First-principles data

compound	case	method	remark	result
TiN(111) terminated by a full NH layer at the next N lattice sites	reaction N-H* + SiH3(NiPr2) → N-SiH3* + HNiPr2 (first ligand exchange), 0.93 nm² surface cell	rev-vdW-DF2//r²SCAN+rVV10	not checked against measurements	adsorption energy before reaction (negative if bound) -0.46 eV; reaction energy (from the separated reactants to the separated products) -0.78 eV; reaction energy (from the separated reactants to the adsorbed products, before desorption) -1.15 eV; desorption energy of the gaseous product 0.37 eV
fluorinated anatase TiO2(001), with 4.7 terminal F per nm²	etch step *TiF + HCl(g) → *TiF-Cl + H (on 1 O) (HCl splitting its H-Cl bond), 1.28 nm² cell	r²SCAN+rVV10	not checked against measurements	adsorption energy before reaction (negative if bound) -0.47 eV; reaction energy (from the separated reactants to the product) -0.81 eV
clean (111) surface of germanium in its 2×2 adatom reconstruction	reaction B(CH3)3(g) → B(CH3)2* + CH3* (dissociative adsorption; B(CH3)2 goes to the Ge rest atom and CH3 to the Ge adatom) at an adatom and the nearest rest atom (bare Ge and bare Ge), 1.66 nm² surface cell	HSE06-D3(BJ)//r²SCAN+rVV10	not checked against measurements	adsorption energy before reaction (negative if bound) -0.54 eV; reaction energy (from the separated reactants to the product) -0.78 eV; reaction energy (from the separated reactants to the product, at the best site found) -1.07 eV
OH-terminated α-cristobalite SiO2(101) with 4.9 OH nm⁻² as single silanols	reaction O-H* + Ge(OEt)4 → O-Ge(OEt)3* + EtOH (first ligand exchange), 1.63 nm² supercell	HSE06-D3(BJ)//r²SCAN+rVV10 with a ωB97M-V cluster correction	not checked against measurements	adsorption energy before reaction (negative if bound) -1.38 eV; reaction energy (from the separated reactants to the separated products) -0.97 eV